V₅BGe₃ in P6₃/mcm, No. 193 / r²SCAN / DOS within ~0.4 eV of EF 0.688 states/eV per atom